Computed values

Crystal & Case & Method & Remark & Result \\
\hline
OH-terminated amorphous HfO$_2$ (6.7 OH nm⁻²) & reaction HfCl4 → HfCl3* + Cl* at a full inhibitor layer of dichlorodimethylsilane (bound by SiMe2Cl2 + H* → SiC2H6Cl* + HCl; 3.3 per nm²), less one molecule per cell,, 1.19 nm² surface unit cell & r2SCAN+rVV10 & not checked against measurements; an unconfirmed saddle; one patch of a glass that a learned potential made & transition-state level, with the zero of energy at the separated reactants -0.17 eV; energy barrier with respect to the adsorbed state 1.05 eV; change in transition-state energy on inhibition, inhibited minus uninhibited, most favourable site on each surface 2.10 eV \\
W(110) (clean surface) & reaction WF6 → WF5* + F* at a full inhibitor layer of butanethiol (bound by BuSH → C4H9S* + ½ H2; 6.1 per nm²), less one molecule per cell,, 1.48 nm² surface unit cell & r2SCAN+rVV10 & not checked against measurements; a lower path may exist; the inhibitors move aside, over an unknown barrier; the reference layer relaxed to a lower form; the top may be a constrained point on the way into the layer & transition-state level, with the zero of energy at the separated reactants -0.99 eV; change in transition-state energy on inhibition, inhibited minus uninhibited, most favourable site on each surface 1.11 eV \\
bare Pt(111) & reaction Ru(tmm)(CO)3 → Ru(tmm)(CO)3* (between the inhibitors; Ru(tmm)(CO)3 = tricarbonyl(trimethylenemethane)ruthenium) at a full inhibitor layer of pyridine (bound by pyridine → C5H4N* + ½ H2; 4.2 per nm²), less one molecule per cell,, 1.67 nm² cell & rev-vdW-DF2//r2SCAN+rVV10 & not checked against measurements; the inhibitors move aside, over an unknown barrier; the top may be a constrained point on the way into the layer & transition-state level, with the zero of energy at the separated reactants 0.67 eV; energy barrier with respect to the adsorbed state 1.13 eV \\
Ru(0001) (clean surface) & reaction [C4H9S]* + Si(OH)(OtBu)3 → OH* + [C4H9S]Si(OtBu)3 (Si(OH)(OtBu)3 = tris(tert-butoxy)(hydroxy)silane) at a full inhibitor layer of butanethiol (bound by BuSH → C4H9S* + ½ H2; 5.7 per nm²), less one molecule per cell,, 1.57 nm² surface unit cell & r2SCAN+rVV10 & not checked against measurements; a surface atom is drawn up, over an unknown barrier; an inhibitor lifts off the surface, over an unknown barrier; from a constrained structure, not a true saddle & transition-state level, with the zero of energy at the separated reactants 6.75 eV; energy barrier with respect to the adsorbed state 7.48 eV \\